Within DFT-HSE06, S on Si's site next to interstitial H in diamond cubic Si (space group Fd-3m) (charge 0, spin 1/2, about C3v symmetry, nucleus: Si with 4 Si at 2.35 to 2.37 Å, 3.81 Å from the atom with the most spin, mean of 6 alike) (remark: the cell is far too small for this state) is found to have a net spin on the atom (in its Voronoi cell) of 0.015 electrons, a net s spin on the atom (in its PAW sphere) of 0.002 electrons, a net p spin on the atom (in its PAW sphere) of 0.002 electrons and a net d spin on the atom (in its PAW sphere) of 0.001 electrons.
The Y–Al complex (Y_Hf–Al_Hf) in HfZrO4 (hafnium zirconate) (space group Pc) (polar orthorhombic phase, Hf and Zr in alternate (001) planes, charge -1, spin 1/2, about C1 symmetry, nucleus: Hf with 7 O at 2.06 to 2.22 Å, 3.63 Å from the atom with the most spin) was studied in r2SCAN on HSE06 geometries (remark: this charge is never the stable one), where its net spin on the atom (in its Voronoi cell) equals -0.002 electrons.
Within r2SCAN on HSE06 geometries, Y on La's site in hexagonal La2O3 (space group P-3m1) (charge -1, spin 1/2, about Cs symmetry, nucleus: La with 7 O at 2.32 to 2.75 Å, 3.87 Å from the atom with the most spin) (remark: the defect's images may have set the spin's place) is found to have a net spin on the atom (in its Voronoi cell) of 0.008 electrons.
The Sc–Sc complex (Sc_Si–Sc_Si) in 4H-carborundum (space group P63mc) (4H polytype, charge -1, spin 1/2, on the quasi-cubic site of Si and the quasi-cubic site of Si, about C1 symmetry, nucleus: Sc with 4 C at 2.09 to 2.13 Å, part of the defect, 2.12 Å from the atom with the most spin) was studied in DD-PBE0 on HSE06 geometries, where its net spin on the atom (in its Voronoi cell) equals 0.041 electrons.
Within DD-PBE0 on HSE06 geometries, Ca on Hf's site next to W on Hf's site in monoclinic HfO2 (space group P21/c) (charge -1, spin 1/2, about C1 symmetry, nucleus: Hf with 7 O at 2.03 to 2.33 Å, 3.4 Å from the atom with the most spin) is found to have a net spin on the atom (in its Voronoi cell) of 0.008 electrons.
C on O's site next to Sc on Zr's site in monoclinic ZrO2 (space group P21/c) (charge +1, spin 1, on the O site with 3 Zr at a mean 2.09 Å, about C1 symmetry, nucleus: Zr with 6 O at 2.04 to 2.33 Å and 1 C at 2.46 Å, 2.46 Å from the atom with the most spin) was studied in DFT-HSE06, where its net spin on the atom (in its Voronoi cell) equals 0.090 electrons, its net s spin on the atom (in its PAW sphere) equals 0.013 electrons, its net p spin on the atom (in its PAW sphere) equals 0.005 electrons, its net d spin on the atom (in its PAW sphere) equals 0.050 electrons and its net f spin on the atom (in its PAW sphere) equals 0.002 electrons.
A Mo atom occupying an Al lattice site (Mo_Al) in corundum (aluminium oxide) (charge +2, spin 1/2, about C1 symmetry, nucleus: Mo with 6 O at 1.81 to 2.02 Å, part of the defect and with the most spin) was studied in PBEsol on HSE06 geometries, where its net spin on the atom (in its Voronoi cell) equals 0.735 electrons.
The Fe–F complex (Fe_Ga–F_N) in wurtzite gallium(III) nitride (space group P63mc) (charge +2, spin 5/2, about Cs symmetry, nucleus: Fe with 3 N at 1.91 to 1.92 Å and 1 F at 2.10 Å, part of the defect and with the most spin) was studied in r2SCAN on HSE06 geometries, where its net spin on the atom (in its Voronoi cell) equals 3.998 electrons.
Within r2SCAN on HSE06 geometries, P on Si's site next to a vacancy of O in HfSiO4 (space group I41/amd) (charge 0, spin 1/2, about Cs symmetry, nucleus: Si with 4 O at 1.63 Å, 7.21 Å from the atom with the most spin) (remark: this charge is never the stable one) is found to have a net spin on the atom (in its Voronoi cell) of 0.003 electrons.
Within DFT-HSE06, the Ga–As complex (Ga_As–As_Ga) in zinc-blende gallium(III) arsenide (space group F-43m) (charge +1, spin 1/2, about Cs symmetry, nucleus: Ga with 3 Ga at 2.39 to 2.49 Å and 1 As at 2.52 Å, part of the defect and with the most spin) (remark: probably depends on the cell's size; sensitive to the k-mesh) is found to have a net spin on the atom (in its Voronoi cell) of 0.232 electrons, a net s spin on the atom (in its PAW sphere) of -0.002 electrons, a net p spin on the atom (in its PAW sphere) of 0.200 electrons and a net d spin on the atom (in its PAW sphere) of 0.010 electrons.
Within DD-PBE0 on HSE06 geometries, Mn on Ge's site in diamond-cubic Ge (space group Fd-3m) (at the measured lattice, charge -2, spin 5/2, about Td symmetry, nucleus: Ge with 4 Ge at 2.44 to 2.45 Å, 6.19 Å from the atom with the most spin, mean of 12 alike) is found to have a net spin on the atom (in its Voronoi cell) of 0.012 electrons.
Within r2SCAN on HSE06 geometries, a Mn atom occupying a Si lattice site (Mn_Si) in zinc-blende SiGe (space group F-43m) (an ordered alloy, charge +1, spin 1, about Td symmetry, nucleus: Si with 4 Ge at 2.40 Å, 7.86 Å from the atom with the most spin, mean of 12 alike) (remark: may be spin-contaminated) is found to have a net spin on the atom (in its Voronoi cell) of -0.011 electrons.
The Hf–Hf complex (Hf_Y–Hf_Y) in cubic yttrium(III) oxide (charge -1, spin 1/2, on the Y site with 6 O at a mean 2.28 Å and the Y site with 6 O at a mean 2.28 Å, about C1 symmetry, nucleus: Y with 6 O at 2.28 to 2.36 Å, 3.84 Å from the atom with the most spin) was studied in r2SCAN on HSE06 geometries, where its net spin on the atom (in its Voronoi cell) equals 0.133 electrons.